Calculations on Ge solute atom at the [1-10]-axis Σ3 symmetric tilt CSL boundary on the (112) plane of bcc W (W substitutional site, 1.4 Å off the boundary plane, 1 solute/0.74 nm²) with r2SCAN (remark: this method missed its lab check) yield an energy of the segregated solute minus that of the solute on a substitutional site in bulk W of -0.51 eV.
Calculations on the recoil ejection of Mo from the surface of S/Mo(100) at a coverage of 10.1 atoms/nm² (Mo kicked along the outward surface normal, bonded to the surface by 9 Mo-Mo and 4 Mo-S bonds, 1.56 Å beneath the topmost atom, 0.79 nm² supercell, T = 0 K) with r2SCAN yield a mean Mo-Mo bond length between it and the surface before the kick of 3.01 Å, a mean length of its Mo–S bonds with the surface prior to the kick of 2.50 Å, a pre-recoil Bader charge Q$_{B}$ of the Mo that receives the kick of 0.62 e, a mean Bader charge ⟨q_Mo⟩ of its bonding partners before the recoil of 0.32 e and a mean Bader charge ⟨q_S⟩ of its bonding partners before the recoil of -0.78 e.
Calculations on the reaction Ti(cyclo[CCHCHCHCH])(CH3)2(Cp)* → Ti(CH3)2(Cp)* + cyclo[CCHCHCHCH]* on Si-terminated TiSi(210) (axes b < c < a) with optB88-vdW//rev-vdW-DF2 (remark: the same calculation in rev-vdW-DF2 missed its lab check; an adsorbate's ring lies on the surface, and has nearly left its metal) yield an activation energy from the adsorbed reactant of 0.95 eV.
Calculations on a surface Hf atom (bonded to 3 O and 4 F, and to N of the adsorbate; 2.6 Å below the adsorbate-free surface's top heavy atom) beside intact adsorbed Hf(NMe2)4 on amorphous HfO$_{2}$ with a surface fluorine density of 6.7 nm⁻² (surface coverage 0.84 nm⁻²) with r2SCAN ΔSCF on r2SCAN+rVV10 geometries (remark: its lab check passed, but had no case like this; one small patch, and a learned potential made the glass; the surface is metastable, as it has a lower form; less sure for a transition metal in a compound) yield a ΔBE(Hf 4f7/2) vs. the substrate peak of 0.61 eV, an initial-state contribution to the substrate-referenced hafnium 4f7/2 binding-energy shift of 0.58 eV and a final-state (screening) contribution to the Hf 4f7/2 binding energy shift from the substrate line of 0.03 eV.
With PBEsol, we obtain for the band of the antisymmetric C-H stretch of CH2 bonded to C and N (2 modes per cell) at the reacting site after the step O-SiMe3* + SiH2(NEt2)2 → O-SiH2(NEt2)* + SiMe3(NEt2) (earlier: SiMe3(NMe2) binds at O-H and loses NMe2 as HNMe2) on α-cristobalite SiO$_{2}$(101) with a single-silanol density of 4.9 nm⁻² (1.6 nm² per periodic cell) (remark: not checked against measurements; the product may have lower forms) an IR band intensity per simulation cell (electric field along the surface normal) of 2.0 km/mol.
With RPBE//r2SCAN+rVV10, we obtain for the removal of one surface atom as GeBr4(g) on asymmetric-dimer Si$_{0.5}$Ge$_{0.5}$(100)-p(2×2) dosed from the pristine state to 13.1 adsorbed Br per nm² (1.23 nm² slab cell) (remark: not checked against measurements; a rebuilt layer, which a real surface needn't reach; an upper bound; one random arrangement of the alloy) a removal energy at the easiest site found, with any ligands taken from the surface of 0.38 eV.
Calculations on the reaction Si-O + CH3OH → Si-OCH3 + H-O of one molecule with one Si-O bond in a-Si$_{2}$N$_{2}$O (one bond chosen for a low TS, 1.63 Å long, coordination 3 O + 1 N at the attacked Si and 2 Si at the leaving O, angle at that O 122°) with PBE0-D3(BJ) on r2SCAN+rVV10 geometries (remark: a learned potential made the glass; the attacked bond doesn't fully break) yield a computed zone-centre energy gap of the cell at the reaction's saddle point of 5.97 eV and a computed supercell band gap at Γ in the product state of 5.92 eV.
Calculations on a freestanding (101)-oriented tetragonal Hf$_{0.5}$Zr$_{0.5}$O$_{2}$ (P42/nmc) thin film with a thickness of 6 cation layers (hkl referred to a 3.6×3.6×5.2 Å cell, Hf/Zr alternating planes, clean surfaces, 2 Nd substituting Hf and 1 O vacancy per 45 Å², dopants in the topmost cation layer) with PBEsol on r2SCAN+rVV10 geometries (remark: the same calculation in r2SCAN+rVV10 missed its lab check; the doped film is only metastable; includes the doped film's leaving its phase with the dopants in the middle) yield a segregation energy from the film center, negative if favorable of -0.513 eV per Nd.
Calculations on an N atom (in C2H6N; bonded to 2 C, and to Ta of the surface) of reacted Sn(NMe2)4 (split into C6H18N3Sn (on Ta) and C2H6N (on Ta)) on structurally distorted (100)-oriented cubic TaN with a bare surface (surface coverage 0.65 nm⁻²) with PBEsol ΔSCF on r2SCAN+rVV10 geometries (remark: its lab check passed, but had no case like this; the thin slab distorts; the surface is metastable, as it has a lower form; the slab is probably too thin, so it may be 0.4 eV off; other products may be lower) yield an E$_{B}$(N 1s) (E$_{F}$ = 0, calibrated to one experimental line) of 398.34 eV and a ΔBE(N 1s) vs. the substrate peak of -0.29 eV.
With r2SCAN+rVV10, we obtain for HNMe2 adsorbed on bare tetragonal SrTiO3(001), TiO2-ended (adsorbed as the whole molecule, 0.83 per square nanometre) (remark: the real surface's reconstruction is left out) an adsorbate binding energy E$_{b}$ (more negative = stronger binding) of -1.55 eV.
Calculations on C atoms dispersed at random in the lattice interstices of cobalt disilicide [Fm-3m, cubic] (12.1 per 100 lattice sites, begun on the site that a DFT search chose, begun with parallel moments) with LDA on PBEsol geometries (remark: the interstitials may not be on their most stable site; many defects may have changed form on relaxing; some light atoms bonded to each other; not fully relaxed) yield a change in energy per interstitial if begun instead on the site that a learned potential chose of 0.21 eV and a change in energy per interstitial if begun instead near sites of Co, with those atoms pushed between the sites of 0.32 eV.
With RPBE//rev-vdW-DF2, we obtain for cyclo[C(CH)CCCHCH(O)]_ads → cyclo[C(CH)CCCCH(O)]_ads + H_ads at the iridium (100) surface (remark: not checked against measurements) a reaction energy with each species adsorbed separately of 0.48 eV.
With rev-vdW-DF2, we obtain for the band of the bend of OH bonded to In and Zn (the higher in wavenumber of 2 such; one mode per cell) at the reacting site after the step O-H* + O-AlMe2* → (O)2AlMe* + CH4 (earlier: AlMe3 monomer binds at O-H and loses Me as CH4) on amorphous InGaZnO$_{4}$ with 6.9 OH/nm² (1.2 nm² per periodic cell) (remark: such values missed their lab check in r2SCAN+rVV10; one small patch, and a learned potential made the glass; the product may have lower forms) a harmonic vibrational wavenumber ν̃ of 918 cm-1.
With HSE06, we obtain for a rhodium dopant on a silicon site ($\mathrm{Rh_{Si}}$) in β-silicon carbide (3C polytype, charge 0, spin 1/2, about C3v symmetry, nucleus: C with 3 Si at 1.86 Å and 1 Rh at 2.03 Å, 2.03 Å from the atom with the most spin) an isotropic ¹³C hyperfine coupling constant of 29.2 MHz, a b(¹³C) (where A∥ = a + 2b) of 18.0 MHz, a Voronoi atomic spin population ρ of 0.187 electrons, a spin-up minus spin-down s occupation in the atom's PAW sphere of 0.007 electrons and an integrated p spin density inside the atomic PAW sphere of 0.095 electrons.
Calculations on the reaction of AlH(CH$_{3}$)I with HI to form AlHI$_{2}$ and CH$_{4}$ in the gas phase with transition-state theory with Eckart tunneling on ωB97M-V//ωB97X-D3(BJ) (remark: this method missed its lab check on rates) yield a log10 rate constant (cm3 molecule-1 s-1, 100 °C, high-P limit) of -16.9, a log10 rate constant (cm3 molecule-1 s-1, 200 °C, high-P limit) of -16.2, a log10 rate constant (cm3 molecule-1 s-1, 300 °C, high-P limit) of -15.7 and a log10 rate constant (cm3 molecule-1 s-1, 400 °C, high-P limit) of -15.3.
With HSE06 on r2SCAN geometries, we obtain for an O atom (bonded to 4 In; 3.87 Å from the defect) at an O vacancy holding one H (charge -1; as H on metal; the missing O was bonded to 4 In; nearest metals In at 2.0 Å, In at 2.5 Å, In at 2.5 Å, Ga at 2.7 Å and In at 3.2 Å) in amorphous indium gallium zinc oxide with an atomic ratio of In:Ga:Zn = 10:1:1 (remark: such values missed their lab check; a learned potential made the glass; it may ionize in a larger cell; metals trap two of the electrons, and in HSE06 such forms are almost never as stable as charge +1; includes a lasting rearrangement of the glass) a ¹⁷O quadrupole coupling constant (C_Q) of -4.07 MHz.
With r2SCAN, we obtain for a Ga atom (bonded to 4 O; 3.09 Å from the defect) at interstitial H (charge -1; as a hydroxyl; nearest metals Zn at 2.4 Å, Zn at 2.4 Å, In at 2.6 Å, In at 2.7 Å and Ga at 3.1 Å) in amorphous indium gallium zinc oxide with an atomic ratio of In:Ga:Zn = 5:1:6 (remark: such values missed their lab check; a learned potential made the glass; it may ionize in a larger cell; metals trap two of the electrons, and in HSE06 such forms are almost never as stable as charge +1) a ⁷¹Ga C_Q of 20.8 MHz and a quadrupolar asymmetry parameter η$_{Q}$ of 0.50.
With BEEF-vdW on rescaled rev-vdW-DF2 geometries, we obtain for Hf_Zr in ZrSi$_{2}$(021) (Si-terminated, site depth 4.3 Å) (cell axes ordered c < a < b) (remark: the same calculation in rev-vdW-DF2 missed its lab check on pure metals) a formation energy of substitutional Hf on the Zr site (referenced to the elemental solids) of 0.27 eV and an E$_{seg}$ (vs. equivalent site 4.6 Å deep, negative when this site is preferred) of 0.01 eV.
Calculations on Re on Ga's site in beta-Ga2O3 [C2/m] (charge +1, spin 3/2, on the Ga site with 6 O at a mean 2.00 Å, about Cs symmetry, nucleus: Ga with 6 O at 1.91 to 2.13 Å, 3.11 Å from the atom with the most spin, mean of 2 alike) with HSE06 yield a ⁶⁹Ga quadrupolar coupling constant C$_{Q}$ of 10.7 MHz, an electric field gradient asymmetry parameter of 0.34, a Voronoi atomic spin population ρ of 0.010 electrons, a spin-up minus spin-down s occupation in the atom's PAW sphere of 0.008 electrons, an integrated p spin density inside the atomic PAW sphere of 0.004 electrons and an atomic d spin population ρ$_{d}$ (PAW sphere) of 0.001 electrons.
With binary-encounter-Bethe (BEB) theory on G0W0 levels//ωB97X-D3(BJ), we obtain for gaseous SiH(NHMe) (name: hydrido(methylamido)silicon) (remark: not checked against measurements) an electron-impact total ionization cross section (TICS) at 70 eV of 9.77 Å², an electron-impact total ionization cross section (TICS) at 100 eV of 9.24 Å², an electron-impact total ionization cross section (TICS) at 200 eV of 7.06 Å², an electron-impact total ionization cross section (TICS) at 500 eV of 4.02 Å² and an electron-impact total ionization cross section (TICS) at 1000 eV of 2.41 Å².
Calculations on the first transition state in the aqueous oxidation of the Si-Ge bond of SiH(GeH3)(OH)-GeH3 (a cluster model of SiGe) by peracetic acid with HF (3 further explicit waters, etchant at 1 mol/L, its parts already together, multistep oxidation; at this point: Si-O forms and H transfer) with B3LYP-D4/C-PCM yield an interatomic distance r(Si-Ge) for the bond to the departing group of 2.401 Å, an imaginary frequency magnitude of 122 cm-1, a Si-O distance (forming bond) of 2.162 Å and an angle between the incoming and leaving groups at the reaction center of 82 degrees.
With r2SCAN on r2SCAN+rVV10 geometries, we obtain for a surface Ru atom (bonded to 9 Ru, and to Br of the adsorbate; 1.2 Å below the adsorbate-free surface's top heavy atom; one of 2 alike) beside reacted TiBr4 (split into Br3Ti (on O and Ru) and Br (on Ru)) on 0.25 ML O(hcp)/Ru(0001)-(2×2) (surface coverage 0.99 nm⁻²) (remark: other products may be lower) a net Bader charge of the ruthenium atom in the ground state of 0.06 e, a q$_{Bader}$(Ru) with the core hole (hole charge included) of -0.23 e and a range (max − min) of Ru 3d5/2 shifts over like atoms in the initial-state approximation of 0.25 eV.
With BEEF-vdW on rev-vdW-DF2 geometries, we obtain for an ordered monolayer of the phosphonic acid C4H11O3P (R-PO(OH)2 → RPO3H* + ½ H2, R = butyl) on clean TiC(100) (molecules packed at 3.06 per nm², 2 to a cell) (remark: not checked against measurements) a reaction energy per molecule relative to the uncoated surface and gas-phase molecules (negative = favorable) of -1.59 eV and a substrate workfunction (WF) before SAM deposition of 4.65 eV.
Calculations on an O atom (bonded to 4 In; 2.97 Å from the defect) at an O vacancy (charge 0; the missing O was bonded to 4 In; nearest metals In at 1.8 Å, In at 2.1 Å, In at 2.3 Å, In at 2.7 Å and Ga at 3.7 Å) in amorphous oxide of In and Ga in the atomic ratio 2:1 with r2SCAN (remark: not checked against measurements; a learned potential made the glass; with the core hole its sign may differ) yield an initial-state O 1s binding energy relative to the average for oxygen in the defect-free film of 0.35 eV and an initial-state O 1s core-level binding energy shift relative to the same atom in the defect-free structure of 0.09 eV.